Crystal & Symmetry & Method & Remark & Result \\
\hline
B$_2$Co$_5$MnTi$_2$ & #127 & DFT-r2SCAN & - & quadrupole coupling size (Mn) 15.7 MHz; highest NQR line (Mn) 4.70 MHz; field gradient Vzz (B) -0.30 ×10²¹ V/m²; field gradient's asymmetry (B) 0.46; quadrupole coupling size (B) 0.299 MHz; highest NQR line (B) 0.155 MHz \\
B$_2$HO$_9$P$_2$Rb & #14 & DFT-r2SCAN & - & quadrupole coupling size (H) 0.097 MHz; highest NQR line (H) 0.078 MHz \\
InTi$_2$V$_2$ & #139 & DFT-r2SCAN & - & mean interband ε2 from 800 to 2500 nm 30 \\
AgFe$_2$N$_3$Sr$_2$ & #15 & DFT-r2SCAN & - & calculated band gap 0.55 eV \\
BaGa$_4$In$_2$ & #71 & DFT-r2SCAN & - & plasma frequency 4.71 eV; rms Fermi velocity 7.59 ×10⁵ m/s; resistivity times mean free path 17.9 ×10⁻¹⁶ Ω m²; lowest plasma frequency 3.27 eV; highest plasma frequency 5.38 eV; resistivity times mean free path along best axis 14.0 ×10⁻¹⁶ Ω m² \\
Tl3(CO3)F & P63/m & r2SCAN + spin-orbit coupling & - & r2SCAN gap with the coupling 2.80 eV \\
TiTaW6 & P4/mmm & DFT-r2SCAN & - & interband ε2 (3 eV) 19; interband ε2 (5 eV) 19 \\
Sc2CoPtGa4 & Amm2 & DFT-r2SCAN & - & states at Fermi level with spin-orbit coupling 0.52 per eV per atom \\
MnRu$_3$Y$_2$ & #166 & DFT-r2SCAN & - & magnetisation 0.26 T; spin polarisation at Fermi level -25 % \\
Au$_3$CuPd$_4$ & #139 & DFT-r2SCAN & - & interband ε2 (0.5 eV) 40; interband ε2 (0.75 eV) 31; interband ε2 (1 eV) 27; interband ε2 (1.25 eV) 25; interband ε2 (1.5 eV) 21; interband ε2 (2 eV) 15 \\
Al$_4$Au$_3$La$_2$Si & #115 & DFT-r2SCAN & - & unscreened plasma energy of free electrons 4.29 eV; least unscreened plasma energy over polarisations 2.98 eV; lowest plasmon 12.80 eV; sunlight absorbed by an opaque piece 40 %; daylight through a 10 nm film 23 %; width of hyperbolic range 0.00 eV \\
Mo$_3$Ta$_4$ & #166 & DFT-r2SCAN & - & nearest neighbours (Mo–Mo) 2.72 Å; nearest neighbours (Ta–Mo) 2.72 Å \\
In$_6$La$_5$Sc & #71 & DFT-r2SCAN & metallic, and in good metals electrons carry most of the heat & bulk over shear modulus 2.62; longitudinal sound speed 3.45 km/s; transverse sound speed 1.73 km/s; mean sound speed 1.95 km/s; Debye temperature 188 K; minimum lattice thermal conductivity 0.40 W/(m K) \\
Ni₂ErSi₂ & I4/mmm, No. 139 & DFT-r2SCAN & - & plasma frequency 5.10 eV; rms Fermi velocity 4.76 ×10⁵ m/s; resistivity times mean free path 10.1 ×10⁻¹⁶ Ω m²; lowest plasma frequency 4.60 eV; highest plasma frequency 5.96 eV; resistivity times mean free path along best axis 7.93 ×10⁻¹⁶ Ω m² \\
Am$_2$Se$_4$Sr & #122 & r2SCAN+rVV10 & - & nearest neighbours (Am–Se) 2.93 Å; nearest neighbours (Sr–Se) 3.06 Å \\
Mg2ZnWO6 & R3 & DFT-r2SCAN & - & gap slope with pressure 1.2 meV/GPa; calculated gap slope with log volume -0.18 eV; calculated least direct gap slope with log volume -0.37 eV; hydrostatic bulk modulus 149 GPa \\
PdTe2 & Cmc21 & r2SCAN+rVV10 & - & interband ε2 (3 eV) 7.5; interband ε2 (5 eV) 2.8 \\
Ag$_3$AlSc$_4$ & #166 & DFT-r2SCAN & - & colour CIELAB (L*) 73; colour CIELAB (a*) 1; colour CIELAB (b*) 0.00; colour CIELAB (C*) 1 \\
Br$_2$ClCsMn & #123 & r2SCAN + spin-orbit coupling & - & magnetic anisotropy constant 0.21 MJ/m³; magnetic anisotropy energy 0.20 meV per magnetic atom \\
Au$_3$Ca$_4$Pt & #25 & DFT-r2SCAN & - & colour CIELAB (L*) 72; colour CIELAB (a*) 0.00; colour CIELAB (b*) -1; colour CIELAB (C*) 1 \\
Ag2CdSiSe2S2 & C2 & DFT-r2SCAN & - & mean Bader basin volume (Ag) 22.6 Å³; mean Bader basin volume (Cd) 21.4 Å³; mean Bader basin volume (Si) 7.4 Å³; mean Bader basin volume (Se) 31.5 Å³; mean Bader basin volume (S) 27.0 Å³ \\
HfNbN2 & Pbcm & DFT-HSE06 & - & calculated band gap 0.00 eV \\
BaHfTe3 & Pnma & DFT-HSE06 & - & calculated band gap 0.35 eV \\
S$_9$Sc$_4$Y$_2$ & #165 & DFT-r2SCAN & - & gap slope with pressure -8.3 meV/GPa; calculated gap slope with log volume 0.69 eV; calculated least direct gap slope with log volume 0.47 eV; hydrostatic bulk modulus 82.5 GPa \\
AuCu$_3$Sn & #198 & DFT-r2SCAN & - & absorption of a small sphere in water (400 to 700 nm) 21 μm²/μm³; absorption of a small sphere in water (700 to 1350 nm) 1.8 μm²/μm³ \\
C$_{10}$H$_{10}$Cl$_2$Cr$_2$N$_2$O$_6$ & #14 & r2SCAN+rVV10 & - & nearest neighbours (N–H) 1.03 Å; nearest neighbours (H–C) 1.08 Å; nearest neighbours (C–C) 1.38 Å; nearest neighbours (Cr–O) 1.60 Å; nearest neighbours (Cr–Cl) 2.18 Å \\
AlGa$_6$Zn & #38 & DFT-r2SCAN & - & resistivity times mean free path along worst axis 10.5 ×10⁻¹⁶ Ω m² \\
Rb2ThUS6 & P21/c & r2SCAN+rVV10 & - & nearest neighbours (U–S) 2.54 Å; nearest neighbours (Th–S) 2.74 Å; nearest neighbours (Rb–S) 3.44 Å \\
NbPdTe$_5$ & #62 & r2SCAN+rVV10 & - & formation energy -0.41 eV per atom \\
K$_3$Se$_6$Sm$_2$Y & #12 & r2SCAN+rVV10 & - & nearest neighbours (Y–Se) 2.89 Å; nearest neighbours (Sm–Se) 2.93 Å; nearest neighbours (K–Se) 3.27 Å \\
CsSeS & P-1 & r2SCAN+rVV10 shifted to the HSE06 gap & - & refractive index at 589 nm (at 29° from b) 1.86; refractive index at 589 nm (at 3° from a) 2.13; refractive index at 589 nm (at 39° from c) 2.78 \\
LaCu2Sb2O4Te2 & I4/mmm & r2SCAN+rVV10 & - & electrons per atom (filled shells, La 5d) 1.1; band centre from the Fermi level (filled shells, La 5d) -5.18 eV; electrons per atom (filled shells, La 4f) 0.2; band centre from the Fermi level (filled shells, La 4f) -3.93 eV; electrons per atom (filled shells, Cu 3d) 9.8; band centre from the Fermi level (filled shells, Cu 3d) -2.83 eV \\